According to PBEsol, the band of the O-H stretch of OH bonded to Si (one mode per cell) at the reacting site after the step O-H* + SiMe3(OEt) → O-SiMe2(OEt)* + CH4 on hydroxylated α-cristobalite SiO$_2$(101) (single silanols, 4.9 OH/nm²) (1.6 nm² surface cell) (remark: the product may have lower forms) has a mean internuclear distance r of the bonds taking part in the stretch of 0.977 angstrom.